Calculated properties

When the (100) facet of NTaV (No. 129) (6.1 Å thin film) is calculated with PBEsol, the E_vac − E_F is 3.94 eV. When Al2Ga3NP4 (No. 160) is calculated with PBEsol, the formation energy per atom is -0.40 eV/atom.